First-principles data

We ran DFT-PBEsol on InGa4AsSb4(100) surface (Imm2, orthorhombic) (8.7 Å thin film) and found that its ionisation energy is 4.67 eV. We ran HSE03 on ZnSe(100) surface (Pmmn, orthorhombic) (8.0 Å thin film) and found that its ionisation energy is 6.36 eV. Experiment gives ZnSe (F-43m) an ionisation energy of 6.76 eV. When the (111) surface of Mg2RuH6 (Fm-3m) (7.6 Å film) is calculated with DFT-PBEsol, the ionisation energy is 5.29 eV. We ran DFT-r2SCAN on Ba3GeO(100) surface (Pnma, orthorhombic) (3.8 Å thin film) and found that its ionisation energy is 2.09 eV. We ran DFT (LDA) on LiBaAlF6(11-20) surface (P312, trigonal) (10.3 Å thin film) and found that its ionisation energy is 8.19 eV. When the (100) surface of Al2BP3 (Imm2) (3.6 Å film) is calculated with mTASK, the ionisation energy is 6.09 eV. When CdZn2O3(100) surface (I-4m2, tetragonal) (8.3 Å thin film) is calculated with DFT-PBEsol, the ionisation energy is 5.73 eV. When In2GaAlSe6(110) surface (C2/c, monoclinic) (8.7 Å thin film) is calculated with DFT-HSE06, the ionisation energy is 6.44 eV.